Simulation summary

compound  space group  system  method  E_surf [J/m^2]
NiCu(11-20) surface  P-6m2  slab thickness = 3.7 Å  DFT-PBE  1.96